We ran transition-state theory on r2SCAN+rVV10 on a single indium atom on the (110) face of copper (remark: this method missed its lab check on barriers; the prefactor is assumed, and may be tenfold off) and found that its rate per path of exchange with a surface atom (25 °C) is 5.7e+06 s⁻¹, its rate per path of exchange with a surface atom (100 °C) is 7e+07 s⁻¹, its rate per path of exchange with a surface atom (250 °C) is 1.2e+09 s⁻¹ and its rate per path of exchange with a surface atom (400 °C) is 6e+09 s⁻¹.
We ran HSE06 (relaxed in HSE06) + transition-state theory with r2SCAN prefactors on H_i in amorphous In2O3 (model 7 (180 atoms/cell)) (remark: a learned potential made the glass; the activation energy is too high, to judge by measurements) and found that its activation energy of the defect's diffusivity (charge +1, 100 to 400 °C) is 1.09 eV and its log10 of the diffusivity's Arrhenius prefactor in cm²/s (charge +1, 100 to 400 °C) is -2.4.
We ran ωB97M-V/SMD//B3LYP-D4 on the aqueous cleavage of the Si-C bond of Si(OH)F2-CH2SiH3 (a cluster model of SiC or SiCO) by HF with H3O⁺ (associative reaction path, 1 M etchant as a preformed complex, 3 added explicit waters) (remark: this method missed its lab check) and found that its gas-phase electronic part of the Gibbs energy barrier at 25 °C is 44.1 kJ/mol, its continuum solvation part of the Gibbs energy barrier at 25 °C is 33.2 kJ/mol, its zero-point part of the Gibbs energy barrier at 25 °C is 11.6 kJ/mol, its thermal enthalpy part of the Gibbs energy barrier at 25 °C is -0.3 kJ/mol and its entropic (-TΔS) part of the Gibbs energy barrier at 25 °C is 55.7 kJ/mol.
When an O atom (bonded to 3 In and 1 Ga; 2.93 Å from the defect) at an O vacancy (charge 0; the missing O was bonded to 1 In and 2 Ga; nearest metals In at 1.7 Å, Ga at 1.8 Å, Ga at 2.6 Å, Ga at 3.1 Å and In at 3.8 Å) in a-InGaZnO (In:Ga:Zn = 3:2:1) is calculated with LAK on r2SCAN geometries (remark: such values missed their lab check; a learned potential made the glass; the sign means little, as η is near 1), the quadrupole coupling C_Q of ¹⁷O is -1.84 MHz.
We ran rev-vdW-DF2//r2SCAN+rVV10 on the etch step (*Si)2SiI2 + I(g) → (*Si)SiI3 + *Si• (I• breaking the Si-Si back bond; once the site has reacted with 1 HI) on Si(100)-(2×1) passivated with one H per dimer atom (two per dimer) (in-plane supercell area: 1.18 nm2) (remark: r2SCAN+rVV10 missed its lab check on barriers; a barrierless path may exist; a structure isn't fully relaxed; its electronic state is in doubt; semilocal DFT tends to lower or remove radicals' barriers) and found that its activation barrier (from the adsorbed state) is 0.06 eV and its reverse barrier is 0.20 eV.
We ran r2SCAN meta-GGA on an O atom (bonded to 2 In and 1 Zn; 2.89 Å from the defect) at an O vacancy holding one H (charge +1; as H on metal; the missing O was bonded to 3 In and 1 Zn; nearest metals Zn at 1.9 Å, In at 2.1 Å, In at 2.2 Å, In at 2.8 Å and Zn at 3.0 Å) in a-InGaZnO (In:Ga:Zn = 5:1:3) (remark: such values missed their lab check; a learned potential made the glass) and found that its quadrupole coupling C_Q of ¹⁷O is 4.84 MHz and its field-gradient asymmetry η is 0.53.
We ran HSE06 ΔSCF on r2SCAN+rVV10 geometries on a C atom (bonded to 3 H and Si; one of 2 alike) of intact adsorbed SiMe2(NMe2)2 on pristine GaAs (110) facet (adsorbate coverage of 0.74 per nm²) (remark: its lab check passed, but had no case like this) and found that its core-level C 1s binding energy (from the vacuum level of the adsorbate-free surface, calibrated to one measured line) is 289.57 eV.
We ran r2SCAN+rVV10 on the reaction O-H* + Hf(NMe2)4 → O-Hf(NMe2)3* + HNMe2 (first ligand exchange) on wurtzite ZnO(10-10) surface, hydroxylated to 3.0 terminal OH nm⁻² and 3.0 bridging OH nm⁻², with 3.0 H2O nm⁻² (1.34 nm² simulation cell) and found that its zero-point correction to the activation barrier (from the adsorbed state) is -0.04 eV, its zero-point correction to the transition-state energy (relative to the separated reactants) is -0.05 eV, its zero-point correction to the adsorption energy before reaction is 0.00 eV and its zero-point correction to the reaction energy (from the separated reactants to the separated products) is 0.01 eV.